First-principles data

When C$_{12}$H$_{12}$CrO$_6$ (R3, no. 146) (under 0.5 GPa pressure) is calculated with r²SCAN+D3(BJ) (remark: doubtful: two programs disagree under rVV10), the effective mass of electrons is 5.73 m0.

We ran r2SCAN on Co1 Si2 Ta5 (P$\bar{4}$m2, no. 115) and found that its N(E) within ~0.2 eV of E$_F$ is 0.622 states/eV per atom, its Voigt–Reuss–Hill shear modulus is 85.87 GPa, its modulus of elasticity (Hill average) is 227.1 GPa, its C$_{11}$ is 382.1 GPa, its C$_{12}$ is 124.9 GPa and its C$_{13}$ is 112.8 GPa.